NO on the methylcyclopentadienyl-modified Ir(111) slab (initial MeCp surface density 1.9 per nm²) (periodic surface cell of 1.61 square nanometres) was studied in r2SCAN+rVV10//rev-vdW-DF2 (remark: the same calculation in rev-vdW-DF2 missed its lab check on clean surfaces), where its energy of adsorption (negative = exothermic) equals -2.34 eV. the reaction Ru(acac)2(CO)2* → Ru(acac)2(CO)* + CO* on Ru(0001) precovered with 12.6 Si per nm² (1.59 nm² cell, acac: acetylacetonate) was studied in RPBE//rev-vdW-DF2 (remark: the layer has a lower arrangement that the search missed; the search may have missed a lower arrangement of the layer; DFT didn't follow the whole path), where its apparent activation barrier, referenced to the gas-phase reactant equals 2.20 eV. dissociation of adsorbed CHCHCHCHCC into CCHCHCHCC* and H* on Si-terminated t-WSi$_{2}$(112) (tetragonal) was studied in harmonic transition-state theory on r2SCAN+rVV10//rev-vdW-DF2 (remark: the same calculation in rev-vdW-DF2 missed its lab check on barriers; the surface itself rearranges), where its log10(k$_{f}$/s⁻¹) at 200 °C equals 1.4, its log10(k$_{f}$/s⁻¹) at 300 °C equals 3.5, its log10(k$_{f}$/s⁻¹) at 400 °C equals 4.9 and its log10(k$_{rev}$/s⁻¹) at 300 °C, per site at unit coverages equals 0.8. Interstitial Ru in hexagonal GaN (total magnetic moment 1 μB for q = +1 and 0 μB for q = 0, metastable configuration at q = +1) was studied in HISS (remark: one charge is never the lowest (negative U); the spin is unsure; such barriers missed their lab check, and real ones can be far lower), where its classical activation energy for electron capture at charge +1, from the CC diagram equals 0.21 eV, its activation barrier for capture of an electron at charge +1, Marcus model equals 0.22 eV and its Marcus barrier for valence-band hole capture by the 0 charge state equals 2.26 eV. Within transition-state theory on rev-vdW-DF2//r2SCAN+rVV10, the reaction MoOF4 → MoOF3* + F* at a full inhibitor layer of acetylacetone (enol) (bound by Hacac → C5H7O2* + ½ H2; 2.7 per nm²) on clean W(110) (1.48 nm² periodic slab, gas held at 10 Pa) (remark: not checked against measurements; other bonds change too; the adsorbed precursor is ionized, so this holds only at about one per cell; with estimated vibrations) is found to have a log k (base 10, k in s⁻¹) for the surface reaction from the adsorbed state at 400 °C of 9.5 and a base-10 logarithm of the per-site forward rate in s⁻¹ at 400 °C, assuming no reverse reaction of 3.5. the gas-phase protolysis Rh(C2H4)2(acac) + CH3OH → Rh(C2H4)2(CH3O) + Hacac (Hacac: acetylacetone (enol), acac: acetylacetonate) was studied in collision-limit rate theory on PBE0-D3(BJ)//ωB97X-D3(BJ) (remark: the same calculation in ωB97M-V missed its lab check on rates; no saddle was found, and the real rate may be far lower), where its log10 of an upper bound on the high-pressure-limit rate coefficient in cm³ molecule⁻¹ s⁻¹ at 100 °C equals -25.0, its log10 of an upper bound on the high-pressure-limit rate coefficient in cm³ molecule⁻¹ s⁻¹ at 200 °C equals -21.3, its log10 of an upper bound on the high-pressure-limit rate coefficient in cm³ molecule⁻¹ s⁻¹ at 300 °C equals -18.8 and its log10 of an upper bound on the high-pressure-limit rate coefficient in cm³ molecule⁻¹ s⁻¹ at 400 °C equals -17.1. Within HSE06 on r2SCAN geometries, an O atom (bonded to 1 In, 1 Ga and 2 Zn at 1.93 to 2.13 Å) in amorphous multicomponent oxide with In, Ga and Zn cations in a mole ratio of 2:1:2 (pristine structure from quench run 2) (remark: such values missed their lab check; a learned potential made the glass) is found to have a ¹⁷O quadrupole coupling constant (C_Q) of 0.91 MHz. Within harmonic transition-state theory on r2SCAN+rVV10//rev-vdW-DF2, the *AlH(N(CH$_{3}$)$_{3}$) → *Al(N(CH$_{3}$)$_{3}$) + *H step on cobalt (0001) (remark: the same calculation in rev-vdW-DF2 missed its lab check on barriers) is found to have a log10(k$_{rev}$/s⁻¹) at 300 °C, per site at unit coverages of 11.4.